Computed values

pristine Ru(0001), surface Ru atom (bonded to H and 9 Ru, and to 2 C of the adsorbate; 0.1 Å above the adsorbate-free surface's top heavy atom) beside intact adsorbed 3-hexyne, coverage 0.99 per nm²; r²SCAN ΔSCF on r²SCAN+rVV10 geometries (remark: its lab check passed, but had no case like this); Ru 3d5/2 binding energy (referenced to the Fermi level, calibrated to one measured line) 279.81 eV; Ru 3d5/2 chemical shift referenced to the substrate's own Ru 3d5/2 line -0.18 eV; initial-state contribution to the Ru 3d5/2 core-level shift relative to the substrate peak -0.10 eV; final-state component of the Ru 3d5/2 CLS (referenced to the substrate line) -0.08 eV
clean (110)-oriented RuAl surface, surface Ru atom (bonded to 6 Al and 4 Ru, and to P of the adsorbate; 0.1 Å above the adsorbate-free surface's top heavy atom) beside intact adsorbed PCl3, coverage 1.00 per nm²; PBEsol ΔSCF on r²SCAN+rVV10 geometries (remark: its lab check passed, but had no case like this; its calibration, in a metal, may not carry over; at best metastable, as a reacted form is lower); Ru 3d5/2 binding energy (referenced to the Fermi level, calibrated to one measured line) 279.06 eV
pristine Ta(110), Ru atom (in C8H10O2Ru; bonded to 6 C, and to Ta of the surface) of the adsorbed product of the step Ru(dmbd)(CO)3 → Ru(dmbd)(CO)2* + CO* (dmbd = 2,3-dimethylbutadiene), coverage 0.81 per nm²; RPBE ΔSCF on r²SCAN+rVV10 geometries (remark: its lab check passed, but had no case like this; its calibration, in a metal, may not carry over; the product may have lower forms; less sure for a transition metal in a compound); Ru 3d5/2 binding energy (referenced to the Fermi level, calibrated to one measured line) 280.22 eV
pristine Mo(110), Ru atom (bonded to 7 C, and to Mo of the surface) of intact adsorbed tricarbonyl(2,3-dimethylbutadiene)ruthenium, coverage 0.89 per nm²; PBEsol ΔSCF on r²SCAN+rVV10 geometries (remark: its lab check passed, but had no case like this; its calibration, in a metal, may not carry over; at best metastable, as a reacted form is lower; less sure for a transition metal in a compound); Ru 3d5/2 binding energy (referenced to the Fermi level, calibrated to one measured line) 280.58 eV